monoclinic zirconium oxide, N–Nb defect pair (NO–NbZr), charge +1, spin 1/2, on the O site with 3 Zr at a mean 2.09 Å, about C1 symmetry, nucleus: Zr with 6 O at 2.03 to 2.27 Å and 1 N at 2.25 Å, 2.25 Å from the atom with the most spin by DD-PBE0 on HSE06 geometries (remark: hardly checked against measurements for such a metal; this charge is never the stable one; the isotropic part lacks core polarization) -> axial hyperfine parameter b of ⁹¹Zr (defined by A∥ = a + 2b) 0.47 MHz